Comparing methods with experiment: density

LiMnVF6 (P321): calculated: r2SCAN+U 3.7 g/cm³ | expt.: 3.705 g/cm³ (trigonal, LiMnGaF6 type, X-ray density)
anatase TiO2: calculated: PBEsol 3.896 g/cm³; r2SCAN 3.88 g/cm³; PBE 3.777 g/cm³ | expt.: 3.9 g/cm³ (anatase, theoretical density)
NaSm3SiS7 (P63): calculated: r2SCAN 4.71 g/cm³; HSE06 4.74 g/cm³ | expt.: 4.935 g/cm³ (hexagonal, single crystal, X-ray density)
spinel ZnCr2Se4: calculated: PBEsol 5.7 g/cm³; PBE 5.429 g/cm³; r2SCAN 5.51 g/cm³ | expt.: 5.55 g/cm³ (spinel, X-ray); 5.49 g/cm³ (spinel, pycnometric)
Er3CuGeS7 (P63): calculated: r2SCAN+rVV10 6.06 g/cm³; r2SCAN 5.96 g/cm³ | expt.: 6.0248 g/cm³ (hexagonal, calculated from X-ray cell)
Be3P2 (Ia-3): calculated: r2SCAN 2.23 g/cm³; r2SCAN+rVV10 2.24 g/cm³; HSE06 2.25 g/cm³ | expt.: 2.25 g/cm³ (α); 2.24 g/cm³ (cubic, 298 K); 2.26 g/cm³ (bixbyite)
GdFeO3 (Pnma): calculated: r2SCAN 7.56 g/cm³; r2SCAN+U 7.51 g/cm³; PBE 7.42 g/cm³ | expt.: 7.52 g/cm³ (orthorhombic perovskite)
NbSn2 (Fddd): calculated: PBE 8.011 g/cm³; LDA 8.518 g/cm³; PBEsol 8.342 g/cm³ | expt.: 8.08 g/cm³
CrB-type SrSi: calculated: PBE 3.46 g/cm³; rev-vdW-DF2 3.54 g/cm³; r2SCAN 3.47 g/cm³ | expt.: 3.47 g/cm³ (CrB type (CaSi isotype), single crystal, X-ray density); 3.49 g/cm³ (X-ray)
cubic KMnF3: calculated: r2SCAN 3.42 g/cm³; HSE06 3.36 g/cm³; PBE 3.3 g/cm³ | expt.: 3.409 g/cm³ (cubic perovskite, 298 K, X-ray density); 3.42 g/cm³ (perovskite); 3.395 g/cm³ (perovskite, pycnometry); 3.38 g/cm³ (perovskite, X-ray density)
Co2SiO4 (Imma): calculated: r2SCAN 5.1 g/cm³; r2SCAN+U 5.03 g/cm³; HSE06 5.05 g/cm³ | expt.: 5.044 g/cm³ (β, wadsleyite type, X-ray density); 5.05 g/cm³ (beta (modified spinel))
LaNi5 (P6/mmm): calculated: LDA 9.06 g/cm³ | expt.: 8.27 g/cm³ (CaCu5 type, calculated from unit cell); 8.3 g/cm³ (CaCu5 type, X-ray density from lattice constants)
NiTe2O5 (Pnma): calculated: r2SCAN+U 5.68 g/cm³; r2SCANh 5.73 g/cm³ | expt.: 5.71 g/cm³ (single crystal)
NaFeF4 (P21/c): calculated: r2SCAN+U 3.35 g/cm³ | expt.: 3.28 g/cm³ (NaNbO2F2 type, single crystal, measured density)
BPS4 (I222): calculated: r2SCAN 1.98 g/cm³; HSE06+D3 2.25 g/cm³; PBE+D3(BJ) 2.225 g/cm³ | expt.: 2.12 g/cm³ (α, orthorhombic, calculated from measured lattice parameters, X-ray); 1.98 g/cm³ (α, orthorhombic, experimental, not X-ray)
β1-Ni3Si: calculated: r2SCAN 8.15 g/cm³; PBE 7.87 g/cm³; PBEsol 8.177 g/cm³ | expt.: 7.91 g/cm³ (X-ray); 7.905 g/cm³ (Cu3Au type); 7.87 g/cm³ (cubic, calculated from X-ray lattice constants); 7.9 g/cm³ (cubic)